Compound & Space group & experiment & Functional & Remark & E$_{form}$ [eV per atom] \\
\hline
SnS2 & Fd-3m & SnS2 (P-3m1): formation enthalpy -154 kJ/mol (298 K) & GGA-PBEsol & - & -0.4 \\
CrCuMn$_{2}$O$_{4}$F$_{4}$ & #71 & - & r²SCAN+rVV10 & - & -2.2 \\
ordered PbS$_{0.2}$Se$_{0.8}$ & #87 & - & WC & doubtful: it includes the strain energy of another functional's geometry & -0.6 \\
Cd4Au4In3Sn & P-43m & - & GGA-PBEsol & - & -0.2 \\
NiPt$_{3}$TiSi$_{3}$ & #35 & - & HSE06 & doubtful: it includes the strain energy of another functional's geometry & -0.6 \\
η-Ti3N2 & R-3m & - & HSE06 & doubtful: it includes the strain energy of another functional's geometry & -1.6 \\
Pt$_{2}$NiAg & #166 & - & BEEF-vdW & doubtful: it includes the strain energy of another functional's geometry & 0.0 \\
NiCu$_{6}$Zn & #123 & - & r²SCAN & - & 0.0 \\
FeNi$_{5}$Ga$_{2}$ & #139 & - & HSE06 & doubtful: it includes the strain energy of another functional's geometry & -0.3 \\
PdGeBi & #12 & - & LDA & doubtful: it includes the strain energy of another functional's geometry & -0.2 \\
Ag$_{4}$Si & #114 & - & PET-OMat-S (machine-learned potential) & - & 0.1 \\
Na$_{6}$LaLuAs$_{4}$ & #12 & - & r²SCAN & doubtful: it includes the strain energy of another functional's geometry & -0.8 \\
Mg2Pd3Sb & P-3m1 & - & HSE06 & doubtful: it includes the strain energy of another functional's geometry & -0.8 \\
Sr3InAlSi2 & Imm2 & - & LDA & doubtful: it includes the strain energy of another functional's geometry & -0.5 \\
ordered BaTe$_{0.75}$Se$_{0.25}$ & #229 & - & PET-OMAD-S (machine-learned potential) & - & -1.7 \\
UBC & Cmcm & - & MACE-MPA-0 (machine-learned potential) & - & -0.5 \\